First-principles data

According to r²SCAN + Landauer transport, titanium incorporated on the nickel sublattice at the Σ5 (310) symmetric tilt grain boundary about [001] in CsCl-type NiAl (3.86 solute atoms per nm²) (remark: this method missed its lab check on pure metals' clean boundaries; may not be converged) has a Δγ_GB (specific resistance change from the clean GB) of 0.538 fΩ m², a RA product of 1.11 fΩ m², a mean electron reflectance of 52.7 % and a Landauer conductance divided by cross-sectional area of 0.4737 ×10¹⁵ S/m².

At the r²SCAN + Landauer transport level, the Si-decorated (10-12)[1-210] symmetric tilt grain boundary in hcp Ru (substituting for Ru, 1.46 solute atoms per nm²) (remark: this method missed its lab check on pure metals' clean boundaries; may not be converged) shows a Δγ_GB (specific resistance change from the clean GB) of 0.006 fΩ m², a RA product of 0.550 fΩ m², a mean electron reflectance of 48.9 % and a Landauer conductance divided by cross-sectional area of 0.8899 ×10¹⁵ S/m².

According to PBEsol + Landauer transport, the F-doped Σ11(332)[1-10] symmetric tilt grain boundary in bcc Mo (interstitial, 1.07 solute atoms per nm²) (remark: the same calculation in r2SCAN missed its lab check on pure metals' clean boundaries; may not be converged) has a Δγ_GB (specific resistance change from the clean GB) of 0.009 fΩ m², a RA product of 0.894 fΩ m², a mean electron reflectance of 52.7 % and a Landauer conductance divided by cross-sectional area of 0.5895 ×10¹⁵ S/m².

According to r²SCAN + Landauer transport, H solutes at the asymmetric Σ75 52.2° (3 -4 0)/(2 -11 10) interface in fcc Ir (lowest arrangement found, 3.61 solute atoms per nm²) (remark: this method missed its lab check on pure metals' clean boundaries) has a Δγ_GB (specific resistance change from the clean GB) of 0.003 fΩ m², a RA product of 0.590 fΩ m², a mean electron reflection probability for incidence from the (3 -4 0) grain of 54.8 %, a mean electron reflection probability for incidence from the (2 -11 10) grain of 54.1 % and a Landauer conductance divided by cross-sectional area of 0.9229 ×10¹⁵ S/m².

At the r²SCAN + Landauer transport level, Ag at the Σ19 (331)[1-10] symmetric tilt grain boundary in fcc Cu (substituting for Cu, 3.59 solute atoms per nm²) (remark: this method missed its lab check on pure metals' clean boundaries; may not be converged) shows a Δγ_GB (specific resistance change from the clean GB) of 0.058 fΩ m², a RA product of 0.313 fΩ m², a mean electron reflectance of 26.6 % and a Landauer conductance divided by cross-sectional area of 0.8491 ×10¹⁵ S/m².

According to LAK + Landauer transport, zinc incorporated on the aluminum sublattice at the Σ5 (310) symmetric tilt grain boundary about [001] in CsCl-type RuAl (1.18 solute atoms per nm²) (remark: the same calculation in r2SCAN missed its lab check on pure metals' clean boundaries; may not be converged) has a Δγ_GB (specific resistance change from the clean GB) of 0.060 fΩ m², a RA product of 2.63 fΩ m², a mean electron reflectance of 77.4 % and a Landauer conductance divided by cross-sectional area of 0.2944 ×10¹⁵ S/m².

According to r²SCAN + Landauer transport, interstitial C at the asymmetric 52.2° grain boundary (3 -4 0)/(2 -11 10) (Σ75) in fcc Rh (site ranked 2 of 141 from the most stable by a learned potential, 0.92 solute atoms per nm²) (remark: this method missed its lab check on pure metals' clean boundaries) has a Δγ_GB (specific resistance change from the clean GB) of 0.019 fΩ m², a RA product of 0.433 fΩ m², a mean electron reflection probability for incidence from the (3 -4 0) grain of 50.4 %, a mean electron reflection probability for incidence from the (2 -11 10) grain of 49.9 % and a Landauer conductance divided by cross-sectional area of 1.160 ×10¹⁵ S/m².